Compound & Space group & Case & Functional & Remark & Result \\
\hline
Ni2In-type FeMnGe & - & - & MGGAC & - & density of electronic states g(E) within roughly 0.2 eV on either side of the Fermi level 0.726 states/eV per atom; spin polarization near the Fermi level -52.08 %; largest atomic spin magnetic moment 3.672 μ_B \\
PbTa$_{8}$ & #139 & - & PET-OMat-S (machine-learned potential) & doubtful: the cell is unstable against strain in DFT & elastic constant C$_{44}$ 81.49 GPa; Hill-averaged Poisson ratio 0.357; v$_{L}$ (polycrystal) 3.786 km s⁻¹; aggregate shear-wave velocity V$_{S}$ 1.783 km s⁻¹; Debye temperature derived from elastic moduli 223.9 K \\
C$_{3}$H$_{6}$N$_{8}$ & #2 & external pressure of 2 GPa & r2SCAN+D3(BJ) & - & a 6.004 Å; density ρ 1.945 g cm⁻³; mean nearest-neighbour distance 1.165 Å; shortest bond length from N to its first coordination sphere 1.013 Å; largest N–ligand distance in the first coordination shell 1.418 Å; relative volume change -7.058 % \\
InAuNi$_{2}$ & #131 & - & PET-OMat-S (machine-learned potential) & - & formation energy per atom -0.1 eV per atom \\
Hf5C4O & R-3m & - & SevenNet-l3i5 (machine-learned potential) & - & average volume per atom 13 Å3/atom \\
C$_{5}$H$_{3}$ClN$_{2}$O$_{2}$ & #1 & external pressure of 4 GPa & HSE06+D3 & - & computed minimum direct band gap 3.644 eV; median photon energy hν for optical transitions 8.825 eV \\
ordered In$_{0.5}$Al$_{0.5}$Se$_{0.25}$S$_{0.75}$ & #12 & ordering with C2/m symmetry, 60% of pairs unlike & r²SCAN & - & formation energy per atom -0.9 eV per atom \\
LuY$_{3}$La$_{2}$O$_{9}$ & #156 & - & r²SCAN & - & computed energy gap 4.5 eV \\